Simulation summary

When the gas-phase dissociative ionization e⁻ + SiMe2Br → SiMe2 + Br⁺ + 2 e⁻ is calculated with r²SCAN-D4//ωB97X-D3(BJ) (remark: not checked against measurements), the thermodynamic threshold energy at 0 K is 15.27 eV. When the gas-phase dissociative electron attachment e⁻ + Te(OH)(OMe) → Te(OH)⁻ + OCH3 is calculated with CCSD(T)//ωB97X-D3(BJ) (remark: not checked against measurements), the thermodynamic threshold energy at 0 K is 0.63 eV. When the gas-phase dissociative ionization e⁻ + AlCl(OiPr) → AlCl⁺ + OiPr + 2 e⁻ is calculated with PBE0-D3(BJ)//ωB97X-D3(BJ) (remark: not checked against measurements), the thermodynamic threshold energy at 0 K is 11.97 eV. We ran ωB97M-V//ωB97X-D3(BJ) on the gas-phase dissociative ionization e⁻ + Cu(acac)(CNMe) → Cu(acac) + CNMe⁺ + 2 e⁻ (CNMe: methyl isocyanide, acac: acetylacetonato) (remark: not checked against measurements) and found that its thermodynamic threshold energy at 0 K is 13.10 eV. We ran PBE0-D3(BJ)//ωB97X-D3(BJ) on the polar dissociation of an isolated SiHCl2I molecule to SiHClI⁺ and Cl⁻ by electron impact (remark: not checked against measurements) and found that its thermodynamic threshold energy at 0 K is 8.62 eV. When the gas-phase ion-pair formation e⁻ + AsH(vinyl) → As(vinyl)⁺ + H⁻ + e⁻ is calculated with PBE0-D3(BJ)//ωB97X-D3(BJ) (remark: not checked against measurements), the thermodynamic threshold energy at 0 K is 10.57 eV. When the gas-phase dissociative electron attachment e⁻ + Sn(OH)(dmamp) → Sn(OH) + dmamp⁻ (dmamp: 1-dimethylamino-2-methyl-2-propoxo) is calculated with B2GP-PLYP-D3(BJ)//ωB97X-D3(BJ) (remark: not checked against measurements), the thermodynamic threshold energy at 0 K is 2.39 eV. We ran PBE0-D3(BJ)//ωB97X-D3(BJ) on the gas-phase dissociative electron attachment e⁻ + SiH2(OEt)2 → SiH2(OEt)⁻ + OEt (remark: not checked against measurements; a structure keeps a stray imaginary mode) and found that its thermodynamic threshold energy at 0 K is 3.48 eV. We ran CCSD(T)//ωB97X-D3(BJ) on the gas-phase dissociative electron attachment e⁻ + BH2Me → BH2⁻ + CH3 (remark: not checked against measurements; a ground state's spin is unsure) and found that its thermodynamic threshold energy at 0 K is 4.20 eV. We ran r²SCAN-D4//ωB97X-D3(BJ) on the gas-phase dissociative electron attachment e⁻ + GaMe2(GeH3) → GaMe2 + GeH3⁻ (remark: not checked against measurements) and found that its thermodynamic threshold energy at 0 K is 1.19 eV. When the gas-phase ion-pair formation e⁻ + AlCl3(thf) → AlCl2(thf)⁺ + Cl⁻ + e⁻ (thf: tetrahydrofuran) is calculated with ωB97M-V//ωB97X-D3(BJ) (remark: not checked against measurements), the thermodynamic threshold energy at 0 K is 7.41 eV. When the gas-phase dissociative electron attachment e⁻ + SnHEt2 → SnEt2 + H⁻ is calculated with B2GP-PLYP-D3(BJ)//ωB97X-D3(BJ) (remark: not checked against measurements), the thermodynamic threshold energy at 0 K is 1.37 eV. When the gas-phase dissociative ionization e⁻ + Mo(NtBu)F2 → Mo(NtBu)F⁺ + F + 2 e⁻ is calculated with r²SCAN-D4//ωB97X-D3(BJ) (remark: not checked against measurements), the thermodynamic threshold energy at 0 K is 12.80 eV. We ran ωB97M-V//ωB97X-D3(BJ) on the gas-phase dissociative ionization e⁻ + BMe(NEt2) → BMe⁺ + NEt2 + 2 e⁻ (remark: not checked against measurements) and found that its thermodynamic threshold energy at 0 K is 12.76 eV. We ran r²SCAN-D4//ωB97X-D3(BJ) on the reaction HfF4(NH3)(g) + e⁻ → HfF3(NH3)(g) + F⁻(g) (remark: not checked against measurements) and found that its thermodynamic threshold energy at 0 K is 3.71 eV. When the gas-phase dissociative electron attachment e⁻ + PdMe2 → PdMe⁻ + CH3 is calculated with CCSD(T)//ωB97X-D3(BJ) (remark: not checked against measurements), the thermodynamic threshold energy at 0 K is 1.01 eV. We ran PBE0-D3(BJ)//ωB97X-D3(BJ) on the gas-phase dissociative ionization e⁻ + ZnEt(OEt) → Zn(OEt) + C2H5⁺ + 2 e⁻ (remark: not checked against measurements) and found that its thermodynamic threshold energy at 0 K is 11.00 eV. When the gas-phase dissociative electron attachment e⁻ + Hf(EtCp)(NMe2)3 → Hf(EtCp)(NMe2)2⁻ + NMe2 is calculated with r²SCAN-D4//ωB97X-D3(BJ) (remark: not checked against measurements), the thermodynamic threshold energy at 0 K is 3.52 eV. We ran CCSD(T)//ωB97X-D3(BJ) on electron-induced dipolar dissociation (DD) of an isolated RhI molecule into Rh⁺ and I⁻ (remark: not checked against measurements; an atom's spin-orbit lowering may be too small) and found that its thermodynamic threshold energy at 0 K is 7.07 eV. When the gas-phase dissociative ionization e⁻ + InCl(OiPr) → InCl + OiPr⁺ (rearranged) + 2 e⁻ is calculated with CCSD(T)//ωB97X-D3(BJ) (remark: not checked against measurements), the thermodynamic threshold energy at 0 K is 6.84 eV. When the gas-phase dissociative ionization e⁻ + Se(tBu)Cl → SeCl⁺ + tBu + 2 e⁻ is calculated with ωB97M-V//ωB97X-D3(BJ) (remark: not checked against measurements), the thermodynamic threshold energy at 0 K is 11.84 eV. We ran ωB97M-V//ωB97X-D3(BJ) on the gas-phase dissociative ionization e⁻ + MeOH → CH3⁺ + OH + 2 e⁻ (parent molecule: methanol) and found that its thermodynamic threshold energy at 0 K is 13.63 eV. We ran B2GP-PLYP-D3(BJ)//ωB97X-D3(BJ) on the reaction WCl3(OH)(g) + e⁻ → WCl2(OH)⁻(g) + Cl(g) (remark: not checked against measurements; a ground state's spin is unsure) and found that its thermodynamic threshold energy at 0 K is 2.52 eV. We ran ωB97M-V//ωB97X-D3(BJ) on the gas-phase dissociative ionization e⁻ + Et2O → OEt⁺ (rearranged) + C2H5 + 2 e⁻ (parent molecule: diethyl ether) and found that its thermodynamic threshold energy at 0 K is 9.80 eV.